Computed values

mTASK gives Re_Ta in wolframite-type scandium orthotantalate (1 in 4) (remark: doubtful: differences from other cells or methods may come from unequal k-meshes, smearings or other settings) a maximum atom-resolved spin moment of 1.816 μB. vdW-DF gives a (11-20)-oriented surface of Al2IrLa in R3m (8.7 Å film) a density of electronic states g(E) within roughly 0.2 eV on either side of the Fermi level of 0.560 states/eV per atom. DFT-PBEsol predicts that a (001)-oriented surface of Ga2InPd8 in Immm (18.2 Å film) has an E_vac − EF of 4.94 eV. DFT (LDA) predicts that a (110)-oriented surface of GaCu2Ti3 in P4/mmm (7.9 Å film) has a density of electronic states g(E) within roughly 0.2 eV on either side of the Fermi level of 1.324 states/eV per atom. DFT-PBEsol predicts that a (311)-oriented surface of Cu3Au-type Pt3V (3.5 Å film) has a surface energy per unit area of 2.44 J/m2. HISS predicts that Pd_Cu^{0} in Cu2Pd5Hf in C2/m (32-atom cell) has a density of electronic states g(E) within roughly 0.4 eV on either side of the Fermi level of 0.126 states/eV per atom. MACE-MPA-0 (machine-learned potential) gives B_i^{0} in Ga12Mg in Im-3 (52-atom cell, Mg-rich) (remark: doubtful: the cell's symmetry or starting geometry may have kept it from a lower structure) an energy of formation of 1.63 eV. DFT (r2SCAN) predicts that SnY4Te4 in C2/m has a unit-cell edge length a of 14.63 Å, a b lattice parameter of 4.380 Å, a cell parameter along the c axis of 10.77 Å and a β angle of the conventional unit cell of 120.1 deg.